formula, space group, system, method, remark, result
HfS2, No. 29, -, r2SCAN meta-GGA, -, volume 19.6 Å³/atom
Ca3RhCu, P21/m, +0.8% biaxial strain in the (100) plane, r2SCAN meta-GGA, -, volume 24.9 Å³/atom
BeCu2ZrS4, Ama2, -, HSE06 hybrid DFT, -, calculated band gap 1.44 eV
MgMn2Cl6, No. 12, -, HSE06 hybrid DFT, not the ground state, net magnetic moment 1.11 μB/atom